Neutral Sn on the Sb site (site 2 of 2) in Sc8SnSb5 (space group I-4) (supercell of 28 atoms) was studied in r2SCAN, where its average displacement of first-nearest-neighbor atoms away from the defect site equals 0.001 Å and its largest host-atom relaxation distance equals 0.011 Å. A neutral O-site vacancy (site 2 of 4) in KSrNb2O6F (space group Immm) (supercell of 44 atoms) was studied in r²SCAN+rVV10 (remark: doubtful: the moment doesn't fit the electron count, so bands are partly filled on this k-mesh), where its computed largest Eg near the Fermi energy equals 1.864 eV and its computed E_LUMO − E_HOMO equals 0.000 eV. Within HISS+SOC, a neutral Se-site vacancy (site 1 of 3) in Zn7Se6Te (space group Imm2) (supercell of 28 atoms) is found to have a computed largest Eg near the Fermi energy of 2.282 eV and a computed E_LUMO − E_HOMO of 2.282 eV. Within PBEsol, a neutral Al interstitial in Al4Sb3P (space group P-43m) (32-atom cell) is found to have a largest host-atom relaxation distance of 0.201 Å. Within LDA, Bi substituting for Zr in MgZr3N (space group Pm-3m) (sublattice concentration 1/24) is found to have a near-Fermi-level density of states (DOS, window half-width ≈ 0.4 eV) of 0.656 states/eV per atom. Neutral interstitial O in YCuAl2 (space group C2/m) (supercell of 36 atoms) was studied in PBEsol+U, where its near-Fermi-level density of states (DOS, window half-width ≈ 0.4 eV) equals 0.479 states/eV per atom. A thin film exposing the (110) face of CrRh4 (roughly 13 Å in thickness, corresponding to a {210} face of the cubic parent) was studied in PBEsol, where its near-Fermi-level density of states (DOS, window half-width ≈ 0.2 eV) equals 1.322 states/eV per atom, its electron spin polarization in an energy window around EF equals 14.98 % and its largest local spin magnetic moment μ_spin equals 1.742 μ_B. Hf2Zr2MoC5 (space group R3m) was studied in OFR2, where its near-Fermi-level density of states (DOS, window half-width ≈ 0.4 eV) equals 0.236 states/eV per atom. Within HISS, In3Ga2As4Sb (space group Cm) is found to have a computed minimum direct band gap of 0.810 eV. Within HSE06, the (010) face of Cd2Hg2STe3 (space group Cm) (4.5 Å thick) (remark: doubtful: it includes the strain energy of another functional's geometry) is found to have an E_surf of 0.13 J m⁻². The (11-20) face of SrCrF6 (space group R-3m) (7.1 Å thick) was studied in PBEsol, where its magnetic moment per atom equals 0.25 μ_B/atom. Within sX-LDA, the (110) face of LaPt (space group Fm-3m) (12.6 Å thick) is found to have a near-Fermi-level density of states (DOS, window half-width ≈ 0.2 eV) of 0.531 states/eV per atom.